Calculated properties

alpha-quartz silica (P3221), defect pair of As incorporated on the Si sublattice and P incorporated on the Si sublattice, charge -1, spin 1/2, about C1 symmetry, nucleus: O with 1 Si at 1.57 Å and 1 As at 1.93 Å, 1.93 Å from the atom with the most spin / hybrid DFT (HSE06) (remark: this charge is never the stable one) / net p spin on the atom (in its PAW sphere) 0.039 electrons
gaseous c-C4H3F5, name: 1,1,2,2,3-pentafluorocyclobutane / B2GP-PLYP-D3(BJ)//ωB97X-D3(BJ) / vertical ionization energy 11.86 eV / adiabatic ionization energy 10.49 eV
gas-phase ion-pair formation e⁻ + GeMeF2 → GeMeF⁺ + F⁻ + e⁻ / r2SCAN-D4//ωB97X-D3(BJ) (remark: not checked against measurements) / thermochemical threshold energy at 0 K 9.66 eV
aqueous-phase reaction of CH3COOH with SiF3(NHSiH3) to form SiF3(OC(O)(CH3)) and SiH3(NH2), un-ionized molecules at 1 M in pure water, without explicit solvation / PBE0-D3(BJ)/SMD//B3LYP-D4 (remark: checked against only a few measurements) / Gibbs energy of reaction at 25 °C 13.4 kJ/mol
low-density non-crystalline InGaZnO4 (mass density 5.24 g/cm³), H atom (neighbours Ga at 1.65 Å (which has 3 O), Ga at 1.84 Å (3 O); nearest O at 2.72 and 2.81 Å) at an O vacancy holding one H (charge +1; as H on metal; the missing O was bonded to 2 Ga and 1 Zn; nearest metals Ga at 1.7 Å, Ga at 1.8 Å, Zn at 3.4 Å, Ga at 3.9 Å and In at 3.9 Å) / HSE06 on r2SCAN geometries (remark: such values missed their lab check, which had only other elements; a learned potential made the glass) / quadrupole coupling C_Q of ²H 0.086 MHz / field-gradient asymmetry η 0.09
the reaction Rh(CO)* → Rh* + CO* on Rh(111) / RPBE//rev-vdW-DF2 / activation barrier from the adsorbed reactant 0.42 eV
one Ta atom on free-standing monolayer 1H-WSe2 with two Se vacancies, one in each face and as close as they can be, where it lands, in a periodic sheet of 79 atoms / HSE06+rVV10 on r2SCAN+rVV10 geometries / highest filled level relative to the vacuum (on the atom's side) -4.69 eV / lowest empty level relative to the vacuum (on the atom's side) -3.78 eV
Nb(110) bearing 3.3 terrace Br per nm², etch step *NbBr3 + *Br → NbBr4(g) (the Nb is an adatom, and takes Br from the terrace), A = 1.23 nm² per surface cell / r2SCAN+rVV10 (remark: other bonds change too) / Nb-Br distance at the transition state (a bond that the reaction forms) 3.19 Å / Nb-Br distance at the transition state (a bond that the reaction breaks, shortest of 3) 2.69 Å / Nb-Br distance at the transition state (a bond that the reaction breaks, longest of 3) 3.02 Å / lower bound on the transition state's imaginary frequency 51 cm-1